Simulation summary

compound	symmetry	case	theory	mean nearest-neighbour distance [Å]	distance between the top and bottom atomic planes of the slab [Å]	shortest nearest-neighbor distance [Å]
Co (1 1 1) surface	Fm-3m, #225	10.2 Å thin film	DFT-PBE	2.448	8.056	2.439